Crystal; Space group; System; Theory; net magnetization [Bohr magnetons per atom]
SSeV; P-6m2; cell parameters taken from MoSSe; PBE+D3(BJ); 0.27
AlEu2Pd5Si4; Pmmm; -; PBE+U; 1.18
Ag3F6Mn; R-3; -; r2SCAN; 0.40
CoMnSSe; R3m; -; r2SCAN; 0.30